Compound; Space group; Case; measured; Theory; Remark; Result
ordered Cd0.5Zn0.5O; Cm, monoclinic; neutral Cd monovacancy (site 2 of 4), 32-atom supercell, referenced to the pure elements; -; DFT-PBEsol; -; E_form 4.60 eV
FeIr7; I4/mmm, tetragonal; Mn incorporated on the Fe sublattice, site fraction 1/4; -; DFT-r2SCAN; doubtful; net spin magnetisation per cell 0.596 μ_B
MgGaAlSeS2Te; P1, triclinic; -; -; DFT-r2SCAN; doubtful; directional harmonic mean hole mass ⟨1/mh*⟩⁻¹ 1.116 m_e
CaGa2Al; Pnma; -; -; BEEF-vdW; -; density of electronic states g(E) within roughly 0.4 eV on either side of the Fermi level 0.302 states/eV per atom
TaVO5; Pnma, orthorhombic; -; -; DFT-r2SCAN; -; heat of formation -2.86 eV atom⁻¹
Sr2TiTaO6; Fm-3m, cubic; neutral Ti monovacancy, 40-atom simulation cell; -; DFT-r2SCAN; -; density of electronic states g(E) within roughly 0.4 eV on either side of the Fermi level 0.000 states/eV per atom
Nb4N3; Fmmm; -; Nb4N3 (tetragonal, I4/mmm): band gap 0 eV (a metal, no gap); DFT-HSE06; -; theoretical Eg 0.00 eV
chalcopyrite ZnSiSb2 (110) surface; -; film thickness 6.4 Å; -; DFT-r2SCAN; -; EA 4.93 eV
Sn2PtS5Se; Cm, monoclinic; isolated sheet, 1 ML; -; HISS; doubtful; ionization energy 7.24 eV
W2Pt2AgAu; Imma, orthorhombic; -; -; DFT-HSE06; doubtful: it includes the strain energy of another functional's geometry; heat of formation -0.14 eV atom⁻¹
In2S2Te; I41md, tetragonal; Cl incorporated on the S sublattice, site fraction 1/12; -; vdW-DF3-opt2; -; "theoretical largest Eg near the Fermi energy 0.958 eV; theoretical HOMO-LUMO energy gap ΔEHL 0.000 eV"
BeCN2; -; slab cut parallel to the (100) plane, thickness t ≈ 9 Å (ordered-cell indices), Ge substitution at the outermost C sites; -; sX-LDA; -; theoretical Eg 0.91 eV
PtS2Cl2; C2/m; sheet, 1 layer; -; r2SCAN+D3(BJ); -; EA 6.18 eV
Hf3Zr3GaBi2 (10-10) surface; P-62m, hexagonal; film thickness 19.7 Å; -; DFT-HSE06; -; density of electronic states g(E) within roughly 0.2 eV on either side of the Fermi level 0.518 states/eV per atom
Ta2NbMo3 (110) surface; P4/mmm, tetragonal; film thickness 6.8 Å; -; HISS; -; theoretical Eg 0.00 eV
6R-TaSe2; R3m; Ge substituting for Se (site 1 of 4), 1 in 16; -; DFT-r2SCAN; doubtful: the cells may differ in a second way, such as a distortion that only some of them made, so their differences needn't come from the stated change; density of electronic states g(E) within roughly 0.4 eV on either side of the Fermi level 0.473 states/eV per atom